crystal; case; functional; remark; result
single N-for-O substitution in an amorphous oxide with cation composition In:Ga:Zn = 1:4:1; E_F = E_C, μ = ½E(N₂) and ½E(O₂), site with original d(O–Ga) = 1.91 Å, d(O–Zn) = 1.92 Å, d(O–In) = 2.44 Å; DFT-HSE06; "a learned potential made the glass; not checked against measurements, and a related check on crystals missed; one site in one model"; "formation energy (charge +1) 5.40 eV; formation energy (charge -1) 3.27 eV"
gadolinium-doped ZrO₂ in the polar Pca2_1 phase, Gd on 6.25% of cation sites with compensating V_O on 1.56% of O sites; (001) film, ε_xx = ε_yy = -2%, single SQS cell (Zr₃₀Gd₂O₆₃); r²SCAN+rVV10; not checked against measurements; "mean static permittivity (at fixed strain) 29.5; static permittivity normal to the film (at fixed strain) 41.4; mean optical permittivity 4.99; static permittivity along the long axis a (at fixed strain) 20.3; static permittivity along b (at fixed strain) 26.8; static permittivity along the polar axis c (at fixed strain) 41.4"
cadmium-doped Hf₀.₅Zr₀.₅O₂ in the polar Pca2_1 phase, Cd on 6.25% of cation sites with compensating V_O on 3.12% of O sites; no applied stress, random alloy modelled by one Hf₁₅Zr₁₅Cd₂O₆₂ SQS, single-domain, axis convention: 1 the longest axis, 3 parallel to P on the fluorite-referenced branch; r²SCAN+rVV10; not checked against measurements; "piezoelectric constant e33 -1.17 C/m²; piezoelectric constant e31 -1.05 C/m²; piezoelectric constant e32 -1.51 C/m²; piezoelectric constant e15 -0.10 C/m²; piezoelectric constant e24 0.58 C/m²"
Ge substituting for one Al atom in the top layer of Al/Ni-terminated NiAl(110); -; r²SCAN+rVV10 on rescaled rev-vdW-DF2 geometries; the same calculation in rev-vdW-DF2 missed its lab check on pure metals; "substitution energy (Ge taken from solid Ge, Al returned to solid Al) 0.26 eV; segregation energy (from the like site 4.2 Å deep, negative if this site is favored) -0.84 eV"